Simulation summary

[DFT-PBEsol] (101)-oriented alpha-cristobalite SiO₂ with 4.9 Q3 Si-OH surface sites per nm², band of the antisymmetric Si-H stretch of SiH2 bonded to Cl and O (one mode per cell) at the reacting site after the step O-SiMe3* + SiH2Cl2 → O-SiH2Cl* + SiMe3Cl (earlier: SiMe3(NMe2) binds at O-H and loses NMe2 as HNMe2), A_cell = 1.6 nm² (remark: the product may have lower forms): average length of the bonds undergoing the stretching vibration = 1.488 Å